First-principles data

| Compound | System | Method | Remark | log10 of the reactive sticking probability at 300 °C, assuming no blocking by the layer |
|---|---|---|---|---|
| Si2Cl6* → 2 SiCl3* reaction on the mixed cobalt/silicon-terminated CoSi(100) carrying 3.4 PF3 nm⁻² | cell cross-section 1.17 nm^2 | harmonic transition-state theory on RPBE//rev-vdW-DF2 | the barrier may be far too high, as the path may not begin at the reactant's lowest pose; may be too fast, as any rise to the separated fragments isn't counted; further bonds break past the saddle | -38.6 |